With r2SCAN+SOC, we obtain for Sb₂Ga₂YN₅ (space group No. 119) a density of states within about 0.4 eV of the Fermi level of 0.284 states/eV per atom. Calculations on the (100) surface of ZrCuSiAs (space group P4/nmm) (3.6 Å film) with DFT (PBEsol) yield a mean distance to the nearest neighbour of 2.454 Å, a distance between the film's outermost nuclei of 2.875 Å and a shortest distance between two atoms of 2.357 Å. Calculations on F substituting for O (4-fold site) in BaPbZr2O6 (space group Pmm2) (16.7% F) with rSCAN yield a calculated widest gap near the Fermi level of 2.550 eV and a calculated gap between filled and empty levels of 0.000 eV. With DFT (PBE), we obtain for a neutral missing S atom (next to 1 Mo and 2 Re) in MoReS₂Te₂ (space group No. 44) (24-atom cell, chemical potentials of the pure elements) a formation energy of 3.64 eV. Calculations on a 2D slab of Fe₂PCl (space group No. 99) (N = 2 layers) with rev-vdW-DF2 yield a density of states within about 0.2 eV of the Fermi level of 0.676 states/eV per atom, a spin polarisation near the Fermi level of -21.46 % and a largest spin moment on one atom of 2.147 μB. With PET-OMat-S (machine-learned potential), we obtain for a C-on-N substitution (next to 6 Nb) in TaNb₃N₄ (space group No. 187) (substitution level 1/16) a substitution energy of 1.38 eV. With DFT (PBE), we obtain for a neutral missing S atom in a sheet of GaS (gallium(II) sulfide) (simulation box of 36 atoms) an ionization energy of 5.80 eV. With DFT (r2SCAN), we obtain for a (100) surface slab of HfTi₂ (parent-cubic {111} orientation, with a thickness of about 7 Å) a density of states within about 0.2 eV of the Fermi level of 1.663 states/eV per atom. Calculations on a neutral missing I atom (site 1 of 3) in NaAlI₄ (sodium tetraiodoaluminate) (space group No. 62) (simulation box of 24 atoms) with DFT (r2SCAN) yield a net spin moment of the cell of 1.002 μB and a largest spin moment on one atom of 0.202 μB. With DFT (r2SCAN), we obtain for TaNbSe5 (space group P2/m) (remark: doubtful: it includes the strain energy of another functional's geometry) a formation energy of -0.55 eV per atom. With WC, we obtain for the (112̄0) face of SrAl₂Si₂ (space group No. 164) (8.4 Å slab) an electron affinity of 3.24 eV. With DFT (PBEsol), we obtain for the (101̄0) face of MoN (molybdenum mononitride) (space group No. 194) (9.8 Å slab) a mean distance to the nearest neighbour of 2.110 Å, a distance between the film's outermost nuclei of 8.726 Å and a shortest distance between two atoms of 2.079 Å. Calculations on HfTiGeSi₃ (space group No. 5) with DFT (PBEsol) yield a lattice constant a of 4.935 Å, a lattice constant b of 8.439 Å, a lattice constant c of 5.032 Å, a density of 6.968 g/cm³, a mean distance to the nearest neighbour of 2.600 Å and a β of the conventional cell of 119.4 °. Calculations on a (001) surface slab of TaW₂ (approximately 14 Å thick, {110} in cubic notation, with molybdenum replacing the outermost tungsten) with AM05 yield a density of states within about 0.2 eV of the Fermi level of 0.610 states/eV per atom. Calculations on Cs₄Sb₃As₂P (space group No. 8) with DFT (PBE) yield a density of 3.822 g/cm³, a mean distance to the nearest neighbour of 3.031 Å, a lattice constant a of 10.05 Å, a lattice constant b of 11.09 Å, a lattice constant c of 9.768 Å and a β of the conventional cell of 120.7 °. With DFT (PBEsol), we obtain for a 2D slab of SnGeS₂Se₂ an electron affinity of 5.66 eV. With HSE06@PBE, we obtain for HfZrCl₈ (space group No. 3) a calculated band gap of 5.23 eV. Calculations on a N-on-C substitution (site 2 of 2) in ε-tungsten semicarbide (substitution level 1/9) with DFT (PBEsol) yield a density of states within about 0.4 eV of the Fermi level of 0.559 states/eV per atom. Calculations on Sb substituting for Se (site 3 of 5) in a sheet of Sn3SSe5 (1 in 15) with hybrid DFT (HSE06) (remark: doubtful) yield a net spin moment of the cell of 1 μB. When bulk AlN (P63mc) is measured, the band gap is 5.9 eV. Calculations on the (101̄0) face of wurtzite aluminum nitride (space group No. 186) (8.1 Å slab) with hybrid DFT (HSE06) yield a calculated band gap of 3.75 eV. Calculations on BiSb₅Se₃Te₆ (space group No. 8) with r2SCAN+rVV10 (remark: doubtful: the gap is so narrow that the bands may be inverted) yield a hole mass (harmonic mean over directions) of 0.102 m_e. With SevenNet-0 (machine-learned potential), we obtain for a neutral interstitial N atom in RhAl₂ (space group No. 123) (24-atom supercell, Al-rich conditions) a formation energy of -0.30 eV. With rSCAN, we obtain for a Cl-on-N substitution (next to 4 Ta and 2 W) in TaWN₂ (space group No. 25) (substitution level 1/16) a density of states within about 0.4 eV of the Fermi level of 0.382 states/eV per atom. Calculations on ScY₂AlO₆ (space group No. 187) with DFT (r2SCAN) yield a calculated smallest direct gap of 3.634 eV. Calculations on H₄MnO₂BrCl (space group No. 8) with TPSS (remark: doubtful: it includes the strain energy of another functional's geometry) yield a formation energy of -0.96 eV per atom. With HSE06@PBE, we obtain for a 2D slab of SnPtS₄ (space group No. 12) (N = 4 layers) a calculated band gap of 1.60 eV. Calculations on the (001) face of NaTl (sodium thallide) (space group No. 227) (17.3 Å slab) with PET-OMat-S (machine-learned potential) yield a surface energy of 0.32 J/m². With mBJ, we obtain for a P-on-Si substitution (site 2 of 3) in Ti₂Si₃C₅ (space group No. 160) (11.1% P substitution) (remark: doubtful) a net spin moment of the cell of 1.005 μB and a largest spin moment on one atom of 0.220 μB. With DFT (PBE), we obtain for the (112̄0) face of In₂PAs (space group No. 156) (4.3 Å slab) a surface energy of 0.38 J/m². Calculations on MgZn4CdO6 (space group P3m1) with DFT (PBE) yield a formation energy of -1.53 eV per atom. With DFT (PBEsol), we obtain for the (001) surface of LiAlO2 (space group P41212) (7.8 Å film) a surface energy of 1.71 J/m². Calculations on Fe2As (space group P4/nmm) with SevenNet-l3i5 (machine-learned potential) yield a formation energy of -0.14 eV per atom.